{"compound": "C10Cl8", "space_group": "P2_1/c, no. 14", "system": "carbon-site vacancy, 4e (0.34, 0.06, 0.3), μ_i from equilibrium with the host's decomposition phases", "method": "r2SCAN+rVV10 with HSE06 band edges", "formation energy at the VBM for charge state 0 [eV]": 1.62, "formation energy at the VBM for charge state -1 [eV]": 2.90, "formation energy at the VBM for charge state -2 [eV]": 6.01}
{"compound": "MgGa2SnN4 (magnesium gallium tin nitride)", "space_group": "I-42m, no. 121", "system": "(101) slab, outermost layer half a layer of Mg, subsurface N, from the bulk band edges", "method": "r2SCAN", "ionization potential (IP) [eV]": 5.52}
{"compound": "Fe2AlGe (iron aluminum germanide)", "space_group": "P4/mmm, no. 123", "system": "(001) slab, outermost layer 2 Fe, subsurface AlGe", "method": "r2SCAN", "work function Φ [eV]": 4.05}
{"compound": "SrGa4", "space_group": "I4/mmm", "system": "(112) surface, ending in Ga over SrGa2", "method": "r2SCAN", "directionally averaged tensile surface stress [N/m]": 2.3}
{"compound": "TiCr2AlC2 (titanium chromium aluminum carbide)", "space_group": "P6_3/mmc, no. 194", "method": "r2SCAN", "atomic volume [Å3/atom]": 11.1}
{"compound": "MgZn7Se8 (magnesium zinc selenide)", "space_group": "F-43m, no. 216", "system": "substitutional zirconium on the magnesium site, optimal growth conditions for forming the defect", "method": "r2SCAN with HSE06 band edges", "remark": "further charges may be stable", "energy of defect formation with the Fermi level at the gap centre [eV]": 1.16}
{"compound": "walstromite (Ca2BaSi3O9)", "system": "(001) slab, outermost layer O, subsurface 2 O, from the bulk band edges", "method": "r2SCAN", "ionization potential (IP) [eV]": 5.86}
{"compound": "rocksalt BaS", "system": "interstitial hydrogen atom, optimal growth conditions for forming the defect", "method": "r2SCAN+rVV10 with HSE06 band edges", "formation energy at the VBM for charge state +1 [eV]": -0.23, "formation energy at the VBM for charge state -1 [eV]": 3.93}
{"compound": "CuZnF4 (copper zinc fluoride)", "space_group": "C2/c, no. 15", "system": "(101) slab, outermost layer 2 F, subsurface CuZn, from the bulk band edges", "method": "HSE06", "electron affinity (EA) [eV]": 4.34}
{"compound": "3C-SiC", "system": "substitutional sulfur on the carbon site", "method": "r2SCAN with HSE06 band edges", "remark": "further charges may be stable", "(+/2+) defect level above the top of the valence band [eV]": 2.01, "(+/2+) defect level below the bottom of the conduction band [eV]": 0.22}
{"compound": "D022 Pd3Nb", "system": "(101) slab, outermost layer Pd, subsurface Pd and Nb and, on the other side, outermost layer Pd, subsurface Nb", "method": "r2SCAN", "average surface energy of the two slab faces [J/m^2]": 2.33, "mean direction-averaged surface stress (tensile positive) [N/m]": 2.5}
{"compound": "SrZn2N2 (strontium zinc nitride)", "space_group": "P-3m1, no. 164", "system": "(10-10) slab, outermost layer half a layer of Sr, subsurface ZnN", "method": "r2SCAN", "remark": "The ionisation energy lies outside the usual range, so it may be wrong", "energy of the lowest unoccupied surface state below the CBM [eV]": 0.49, "directionally averaged tensile surface stress [N/m]": 1.5}
{"compound": "BaCuN (barium copper nitride)", "space_group": "C2/c, no. 15", "system": "(110) slab, outermost layer N, subsurface Ba and, on the other side, outermost layer BaCuN, subsurface Cu", "method": "r2SCAN", "average surface energy of the two slab faces [J/m^2]": 0.93, "mean direction-averaged surface stress (tensile positive) [N/m]": 0.3}
{"compound": "hafnon (HfSiO4)", "system": "hafnium-site vacancy paired with substitutional fluorine on the oxygen site", "method": "HSE06", "pairing energy (energy released on pairing) for neutral pair from neutral constituents [eV]": 6.05}
{"compound": "NiAsO2", "space_group": "P2/c, no. 13", "system": "(001) slab, outermost layer O, subsurface NiAs", "method": "r2SCAN", "surface energy [J/m^2]": 0.79}
{"compound": "Ge3F8", "space_group": "P2_1/c, no. 14", "system": "substitutional oxygen on the fluorine site, 4e (0.02, 0.56, 0.36)", "method": "DD-RSH-CAM", "(−/+) defect level above the top of the valence band [eV]": 3.39, "(−/+) defect level below the bottom of the conduction band [eV]": 4.57}
{"compound": "B2 InPd", "system": "(100) slab, outermost layer Pd, subsurface In", "method": "r2SCAN", "work function Φ [eV]": 4.64}
{"compound": "columbite-type NiV2O6", "space_group": "Pbcn", "system": "(110) surface, ending in O over O and NiV", "method": "r2SCAN+U", "outward relaxation of surface O atoms relative to the slab center [angstrom]": -0.57}
{"compound": "Y3Al5O12 (yttrium aluminum oxide)", "system": "nitrogen diffusing interstitially, garnet, charge state -1", "method": "r2SCAN", "remark": "this method missed its lab check", "migration barrier along [1 1 -1] [eV]": 0.96}
{"compound": "LaPS", "space_group": "Pnma", "system": "(100) surface, ending in P over LaS, from the bulk band edges", "method": "HSE06", "electron affinity (EA) [eV]": 3.50}
{"compound": "anti-CdI2-type Ti2O", "system": "(01-11) slab, outermost layer Ti, subsurface O", "method": "r2SCAN", "work function Φ [eV]": 3.50}
{"compound": "Mg-Pd compound Mg8Pd", "space_group": "I4/mmm, no. 139", "system": "(101) slab, outermost layer half a layer of Mg2Pd, subsurface 3 Mg", "method": "r2SCAN", "work function Φ [eV]": 3.63}
{"compound": "Ba3Lu4O9 (barium lutetium oxide)", "space_group": "R3, no. 146", "system": "oxygen-site vacancy, 9b position, fractional coordinates 0.0, 0.54, 0.58, optimal growth conditions for forming the defect", "method": "r2SCAN with HSE06 band edges", "remark": "further charges may be stable", "energy of defect formation with the Fermi level at the gap centre [eV]": -1.05}
{"compound": "SrTe2F10", "space_group": "C2/c, no. 15", "method": "r2SCAN+rVV10", "E_exf [meV/Å²]": 28.4, "exfoliation energy per atom [meV atom⁻¹]": 49, "single-layer ionisation potential [eV]": 7.88}
{"compound": "wurtzite-derived BeSiN2", "system": "substitutional oxygen on the nitrogen site, Wyckoff position 4a (0.08, 0.13, 0.38)", "method": "HSE06", "(−/+) defect level above the top of the valence band [eV]": 5.15, "(−/+) defect level below the bottom of the conduction band [eV]": 1.35}
{"compound": "Cu3P4S3Br3", "space_group": "Pnma, no. 62", "system": "substitutional tellurium on the bromine site, Wyckoff position 8d at (0.2, 0.05, 0.84)", "method": "r2SCAN with HSE06 band edges", "luminescence band width at 300 K for capture of a hole by the defect with charge -1 [eV]": 0.24}
{"compound": "BaRh2", "space_group": "Fd-3m", "system": "(111) surface, ending in half a plane of Rh over Ba", "method": "r2SCAN", "directionally averaged tensile surface stress [N/m]": 0.7}
{"compound": "FeP3O11", "space_group": "C2/c, no. 15", "system": "(010) slab, outermost layer O (out of PO3), subsurface 2 O, 2 O (out of PO3), 2 P, half a layer of O, 2 O, PO (out of PO3), 2 O, 2 Fe, 2 O, 2 O, PO2 (out of PO3) and 2 P, from the bulk band edges", "method": "r2SCAN+U", "ionization potential (IP) [eV]": 9.95}
{"compound": "MgCdSe2", "space_group": "R3m", "system": "Mg vacancy", "method": "r2SCAN+rVV10 with HSE06 band edges", "full width at half maximum of the emission band at 300 K for electron capture at charge -1 [eV]": 0.40}
{"compound": "AlAg2BS4", "space_group": "I-4, no. 82", "system": "silver-site vacancy, on the 2c site with fractional coordinates (0, 0.5, 0.25)", "method": "DD-RSH-CAM", "(−/0) defect level above the top of the valence band [eV]": 0.18, "(−/0) defect level below the bottom of the conduction band [eV]": 3.53}
{"compound": "diamond-cubic Ge", "system": "substitutional indium impurity paired with a substitutional carbon impurity", "method": "HSE06", "pairing energy (energy released on pairing) for C_Ge^{0} + In_Ge^{-} -> (C_Ge-In_Ge)^{-} [eV]": 0.61}
{"compound": "Sr2DyRuO6", "space_group": "P21/c", "system": "(010) surface, ending in O over O and Sr, from the bulk band edges", "method": "r2SCAN", "remark": "4f levels left out", "ionization potential (IP) [eV]": 5.56}